First-principles data

Within DFT-r2SCAN, ZnTlGaO4 (space group R3m) (fixed ZnTlAlO4 cell) is found to have a calculated band gap of 0.97 eV.
Within SevenNet-0 (machine-learned potential), NbWO5 (space group Amm2) ((001)-plane biaxial strain: +1.2%) is found to have an energy relative to the unstrained cell of 4.966 meV/atom and a mean in-plane stress, positive in tension of 4.569 GPa.
Within rev-vdW-DF2, Ge2Ga2Se5 (space group P-3m1) (pressurized to 4 GPa) is found to have a change in volume of -7.031 %.
Within DFT (LDA), Mo (space group Im-3m) is found to have a density of states within about 0.2 eV of the Fermi level of 0.627 states/eV per atom, a mean Fermi velocity of 8.069 10⁵ m/s, a shear modulus (Hill average) of 126.1 GPa, a Young's modulus (Hill average) of 330.5 GPa, an elastic constant C11 of 507.3 GPa and an elastic constant C12 of 181.9 GPa. Experiment gives it a shear modulus of 117 GPa (297 K), a Young's modulus of 331 GPa (wire filament), a C11 of 460 GPa (bcc) and a C12 of 176 GPa (bcc, single crystal, 298 K).
stishovite (SiO2) was studied in non-SCC DFTB (tight binding), where its energy relative to the Cc structure equals 157.8 meV/atom.
TiRhCu2Al8 (space group P422) was studied in SevenNet-0 (machine-learned potential) (remark: doubtful: it relaxed to a cell whose proportions differ from the given one's by over 8%), where its lowest optical phonon at the zone centre (negative if imaginary) equals 50.34 cm⁻¹.
CuIn2 (space group Amm2) (pressurized to 2 GPa) was studied in DFT-PBE, where its density of states within about 0.2 eV of the Fermi level equals 0.389 states/eV per atom.
Within r2SCANh, Mg2CdZnSe4 (space group Cm) is found to have a calculated smallest direct gap of 2.628 eV.
Within PET-OMat-S (machine-learned potential), Na3CuO2 (space group Ibam) is found to have a volume of 14.1 Å³/atom.
Within DFT-PBE, Ta7Co6B8 (space group P6/m) is found to have a magnetic moment of 0.08 μB/atom.
InBSb2 (space group P3m1) was studied in DFT-PBEsol, where its volume equals 25.3 Å³/atom.
ordered W0.75Mo0.25Se2 (space group Imm2) (under uniaxial strain of -1.5% in the [001] direction) was studied in rVV10 (remark: doubtful), where its electron effective mass equals 0.55 m_e.
Within LDA+U, Cd2SnZnO4 (space group P4mm) is found to have a volume of 13.7 Å³/atom.
Within DFT-PBE, Sc5InN6 (space group C2/m) ((001) in-plane biaxial strain of +1.6%, no out-of-plane cell relaxation) is found to have a hole mass (harmonic mean over directions) of 0.516 m_e, an energy relative to the unstrained cell of 7.935 meV/atom and a mean in-plane stress, positive in tension of 6.724 GPa.
Within PBE+D3(BJ), ZrI4 (space group C2/c) ((001)-plane biaxial strain: -1.5%) is found to have a lattice constant a of 13.29 Å, a lattice constant b of 8.138 Å, a lattice constant c of 7.092 Å, a density of 5.186 g/cm³, a mean distance to the nearest neighbour of 2.779 Å and a shortest distance from Zr to its first shell of neighbours of 2.710 Å. Experiment gives unstrained ZrI4 (cubic, Pa-3) a density of 4.85 g/cm³.
Within MACE-MPA-0 (machine-learned potential), BaTaO3 (space group Pm-3m) ((111)-plane biaxial strain: +1%) is found to have a volume of 14.3 Å³/atom.
Within DFT-PBEsol, MgCdZnSe3 (space group P3m1) (fixed MgCdZnS3 cell) is found to have a mean distance to the nearest neighbour of 2.406 Å and a mean distance from the Se site to its 4 nearest neighbours of 2.436 Å.
Within DFT-PBE, Ta2NbWO8 (space group C2/m) ((001)-plane biaxial strain: +2.4%) is found to have a density of states within about 0.4 eV of the Fermi level of 0.503 states/eV per atom, an energy relative to the unstrained cell of 11.01 meV/atom and a mean in-plane stress, positive in tension of 6.243 GPa.
Pb3Cd3Sb2WO14 (space group P321) was studied in DFT-PBE, where its volume equals 18.0 Å³/atom.
Within DFT-PBE, NbVP (space group Pnma) is found to have a volume of 14.2 Å³/atom.
HfV3O8 (space group Immm) was studied in DFT-PBE (remark: doubtful), where its largest spin moment on one atom equals 0.854 μB.
ordered Cd0.5Zn0.5Ga2O4 (space group F-43m) (under uniaxial strain of +2.4% in the [110] direction) was studied in DFT-PBEsol, where its density equals 6.267 g/cm³, its mean distance to the nearest neighbour equals 1.998 Å, its shortest distance from Ga to its first shell of neighbours equals 1.975 Å, its longest distance from Ga to its first shell of neighbours equals 2.054 Å and its mean transverse strain equals -0.784 %.
Within GLLB-SC, Ga3AlN4 (space group P3m1) (+1% biaxial strain in the (0001) plane) is found to have a hole mass (harmonic mean over directions) of 0.547 m_e.
Within DFT (LDA), MnVBi2 (space group P-3m1) is found to have a magnetic moment of 1.25 μB/atom.